Hg7Rb2 (#164), r2SCAN structure by DFT-r2SCAN -> Fermi velocity averaged over the Fermi surface 7.15 ×10⁵ m/s
LaIr3 (R-3m), r2SCAN structure by DFT-HSE06 -> Fermi velocity averaged over the Fermi surface 3.57 ×10⁵ m/s